Q: What does PBEsol give for a neutral Pd vacancy in ZrPd2 (I4/mmm) (27-atom cell)?
A: The density of states within about 0.4 eV of the Fermi level is 0.569 states/eV per atom.